DFT results

1. Cu3Pt2AlIr6S16 (space group I-42m): hybrid DFT (HSE06) net magnetization 0.00 μB/atom
2. triclinic SrTi2H6 (space group P-1, no. 2): DFT (r2SCAN) net magnetization 0.00 μB/atom